Computed values

defect chalcopyrite CdAl₂Te₄; r2SCAN+rVV10 (remark: without LO-TO splitting); highest phonon wavenumber at q = 0 (without LO–TO splitting) 331 cm⁻¹